First-principles data

Q: What does DFT-PBEsol give for the (100) surface of ZrFe4Si2 (P42/mnm) (6.8 Å film)?
A: The mean nearest-neighbour distance is 2.349 angstrom, the film thickness measured between the outermost atomic centers is 6.363 angstrom and the shortest interatomic distance is 2.271 angstrom.

Task: estimate the DFT (r2SCAN) result for the (100) surface of BaPdInSn2 (I4mm) (9.7 Å film).
Answer: mean nearest-neighbour distance 2.859 angstrom, film thickness measured between the outermost atomic centers 7.586 angstrom and shortest interatomic distance 2.603 angstrom

Q: What does DFT (r2SCAN) give for the (10-10) surface of Zr2NiZn3 (P63/mmc) (13.2 Å film)?
A: The mean nearest-neighbour distance is 2.654 angstrom, the film thickness measured between the outermost atomic centers is 11.87 angstrom and the shortest interatomic distance is 2.518 angstrom.

Q: What does DFT-PBEsol give for a (11-20)-oriented surface of NiFe3Mn (R3m) (7.3 Å film) (remark: doubtful)?
A: The mean nearest-neighbour distance is 2.371 angstrom, the film thickness measured between the outermost atomic centers is 6.262 angstrom and the shortest interatomic distance is 2.330 angstrom.

Task: estimate the DFT (r2SCAN) result for a (101)-oriented surface of In3Y6O2 (I4/mmm) (4.6 Å film).
Answer: mean nearest-neighbour distance 2.502 angstrom, film thickness measured between the outermost atomic centers 3.422 angstrom and shortest interatomic distance 2.260 angstrom

Task: estimate the DFT (r2SCAN) result for a (001)-oriented surface of PtNbSi (Pnma) (3.7 Å film).
Answer: mean nearest-neighbour distance 2.454 angstrom, film thickness measured between the outermost atomic centers 2.287 angstrom and shortest interatomic distance 2.358 angstrom

Q: What does DFT (r2SCAN) give for a (100)-oriented surface of CuHfSc (P4/nmm) (4.7 Å film)?
A: The mean nearest-neighbour distance is 2.752 angstrom, the film thickness measured between the outermost atomic centers is 2.995 angstrom and the shortest interatomic distance is 2.705 angstrom.

Task: estimate the DFT (r2SCAN) result for the (10-10) surface of Mg3Y3PtPd2 (P-62m) (19.0 Å film).
Answer: mean nearest-neighbour distance 2.823 angstrom, film thickness measured between the outermost atomic centers 17.62 angstrom and shortest interatomic distance 2.682 angstrom

Q: What does DFT (r2SCAN) give for a (110)-oriented surface of ZnHf3O (Cmcm) (6.4 Å film)?
A: The mean nearest-neighbour distance is 2.277 angstrom, the film thickness measured between the outermost atomic centers is 5.256 angstrom and the shortest interatomic distance is 2.097 angstrom.

Task: estimate the DFT (r2SCAN) result for the (101) surface of Ti4TaRu5 (P4/mmm) (12.0 Å film).
Answer: mean nearest-neighbour distance 2.562 angstrom, film thickness measured between the outermost atomic centers 11.20 angstrom and shortest interatomic distance 2.402 angstrom

Q: What does DFT-PBEsol give for a (100)-oriented surface of iron monoboride (FeB) (Cmcm) (4.2 Å film)?
A: The mean nearest-neighbour distance is 1.929 angstrom, the film thickness measured between the outermost atomic centers is 2.771 angstrom and the shortest interatomic distance is 1.772 angstrom.

Q: What does DFT (r2SCAN) give for a (0001)-oriented surface of SnNiSb (R-3m) (21.1 Å film)?
A: The mean nearest-neighbour distance is 2.675 angstrom, the film thickness measured between the outermost atomic centers is 19.45 angstrom and the shortest interatomic distance is 2.577 angstrom.

Q: What does DFT (r2SCAN) give for a (10-11)-oriented surface of Al2Y4La (R-3m) (13.5 Å film)?
A: The mean nearest-neighbour distance is 3.130 angstrom, the film thickness measured between the outermost atomic centers is 11.78 angstrom and the shortest interatomic distance is 3.013 angstrom.

Task: estimate the DFT-PBEsol result for the (010) surface of PdSe2 (Pa-3) (6.0 Å film).
Answer: mean nearest-neighbour distance 2.462 angstrom, film thickness measured between the outermost atomic centers 4.653 angstrom and shortest interatomic distance 2.437 angstrom

Q: What does DFT (r2SCAN) give for a (001)-oriented surface of AlMo (Fd-3m) (6.2 Å film)?
A: The mean nearest-neighbour distance is 2.611 angstrom, the film thickness measured between the outermost atomic centers is 4.720 angstrom and the shortest interatomic distance is 2.573 angstrom.

Task: estimate the DFT (r2SCAN) result for a (110)-oriented surface of ZnIrMg (I4mm) (13.3 Å film).
Answer: mean nearest-neighbour distance 2.580 angstrom, film thickness measured between the outermost atomic centers 11.51 angstrom and shortest interatomic distance 2.460 angstrom